r2SCAN run on NbNiPtRu in Pmmm, orthorhombic finished: formation enthalpy = -0.44 eV atom⁻¹
r2SCAN run on CrGa₃Ir₄ in P4/mmm, tetragonal finished: shortest Ir–Ga bond length = 2.61 Å, shortest Cr–Ir bond length = 2.63 Å
r2SCAN run on Co₂InTi in Fm3̄m, cubic finished: average Bader volume per Co atom = 14.7 Å^3, average Bader volume per Ti atom = 10.1 Å^3, average Bader volume per In atom = 16.5 Å^3
r2SCAN+rVV10 run on FeGeOSe in Pca2₁, orthorhombic finished: c-axis electron effective mass = 1.6 m_e, electron effective mass m_e* along the a direction = 12 m_e, b-axis electron effective mass = 36 m_e
r2SCAN+rVV10 run on GdI₆Tl₃ in C2, monoclinic finished: hole effective mass along the b axis = 0.50 m_e, hole effective mass at 4° from the normal to the bc plane = 0.60 m_e, valence-band hole effective mass at an angle of 4° to c = 1.4 m_e
r2SCAN run on B₃W₄ in C2/m, monoclinic finished: average Bader volume per W atom = 13.8 Å^3, average Bader volume per B atom = 8.4 Å^3
r2SCAN run on Ca₂GePd in Amm2, orthorhombic finished: Ca-3d N(E_F) per eV per Ca atom = 0.38, Pd-4d N(E_F) per eV per Pd atom = 0.27, Ge-4s N(E_F) per eV per Ge atom = 0.009, Ge-4p N(E_F) per eV per Ge atom = 0.82
r2SCAN+U run on Fe₄Li₈O₁₁ in P1, triclinic finished: energy above hull (E_hull) = 31 meV atom⁻¹, mass density = 3.58 g/cc